Calculated properties

the reaction MoH2Cp2(g) + 10 O2(g) → Mo(s) + 10 CO2(g) + 6 H2(g) | CCSD(T) with measured sublimation enthalpies | change in enthalpy on reaction, ΔH, at 298 K -43.82 eV
the reaction Ru(C2H5)Cp(CO)2(g) + 6 H2(g) + NH3(g) → Ru(s) + HCN(g) + 2 CO(g) + 6 CH4(g) | ωB97M(2) with measured sublimation enthalpies (remark: the same calculation in ωB97M-V missed its lab check) | change in enthalpy on reaction, ΔH, at 298 K -2.66 eV
the reaction Rh(hfac)(CO)2(g) + 2 CH3CH2OH(g) → Rh(s) + 2 CH2CO(g) + 3/2 C2H2(g) + 4 CO(g) + 6 HF(g), hfac: hexafluoroacetylacetonate | CCSD(T) with measured sublimation enthalpies | change in enthalpy on reaction, ΔH, at 298 K 5.21 eV